Calculated properties

[HSE06] La₂Se₂S(100) slab (Cmc2₁, orthorhombic), terminated by La₂Se₂S over La₂Se₂S, from the bulk band edges: ionization potential (IP) = 4.40 eV
[r2SCAN] CdAsP(001) slab (I2₁2₁2₁, orthorhombic), terminated by P over 2 Cd, from the bulk band edges: ionization potential (IP) = 5.35 eV
[r²SCAN+rVV10] platinum(IV) selenide(001) slab (Pbca, orthorhombic), terminated by Se over Pt: surface energy per unit area = 0.21 J m⁻²
[r²SCAN+rVV10] ordered CdTe₀.₅Se₀.₅ (I4̄2d, tetragonal), small electron polaron (remark: no self-trapped carrier was found): trapping energy E_trap = 0.00 eV
[HSE06] BaC2S2O6F6 (C2/c): calculated band gap of the monolayer = 8.36 eV
[r²SCAN with HSE06 band edges] double perovskite lanthanum magnesium titanate, vacant O site, atomic position 4e: 0.33, 0.22, 0.04 (remark: further charges may be stable): zero-phonon line for hole capture in charge state +1 = 3.36 eV, relaxation energy for hole capture in charge state +1 = 0.91 eV, average vibrational quantum for hole capture by a center of charge +1 = 58 meV, lower-bound Huang-Rhys factor for capture of a hole by the defect with charge +1 = 15.7, classical hole capture barrier (q = +1) = 1.65 eV, luminescence band maximum for radiative capture of a hole by the defect with charge +1 = 2.45 eV
[HSE06] C16H12MnN2O4 (P-1), (010) surface, ending in half a plane of H over half a plane of H and C, from the bulk band edges: ionization potential (IP) = 5.13 eV
[r²SCAN+rVV10] Nb7S12 (C2/m), (001) surface, ending in 3 S over 3 Nb: on-site magnetic moment μ of the outermost Nb atoms = 0.02 μ_B
[DD-RSH-CAM] ordered In₀.₁₂₅Ga₀.₈₇₅As (F4̄3m, cubic), antisite As on the In sublattice (remark: further charges may be stable): double donor level (2+/1+) above Ev = 0.62 eV, double donor level (2+/1+) below Ec = 0.58 eV
[r2SCAN] L12 Mn₃Ge, tin dissolved at low concentration (remark: it replaces Ge; with a chemical potential of -0.48 eV for the replaced atom): solution energy E_sol (elemental solute reference) = 0.12 eV
[r2SCAN] PtCu₀.₇₅Fe₂.₂₅ (Pm3̄m, cubic), statistically disordered mixed crystal: average sphere-integrated spin moment magnitude per Pt atom = 0.36 μ_B, average sphere-integrated spin moment magnitude per Fe atom = 3.13 μ_B, average sphere-integrated spin moment magnitude per Cu atom = 0.09 μ_B
[r2SCAN] Al₃Tb₅Ca (P6₃/mcm, hexagonal): closest Tb–Al contact distance = 3.01 angstrom, NN Ca–Ca separation = 3.34 angstrom, NN Tb–Tb separation = 3.34 angstrom
[HSE06] 4H-carborundum, defect pair of substitutional N on the C site and substitutional B on the Si site: binding energy of the complex (B_Si¹⁻ + N_C¹⁺ → (B_Si-N_C)⁰, isolated defects minus complex) = 0.88 eV
[r²SCAN+rVV10 with HSE06 band edges] CdCu₂SiTe₂Se₂ (Fmm2, orthorhombic), substitutional F on the Se site: donor level (1+/0) below Ec = 0.01 eV
[HSE06] chalcopyrite copper aluminum telluride(101) slab, terminated by Te over Al, from the bulk band edges: ionization potential (IP) = 5.40 eV
[r²SCAN with HSE06 band edges] diantimony trioxide (Pccn, orthorhombic), Sb self-interstitial, in the growth regime where the defect forms most readily: defect formation energy at mid-gap = 2.22 eV